First-principles data

monoclinic RbTlP in C2/m, no. 12; WC; volume 29.2 Å³ per atom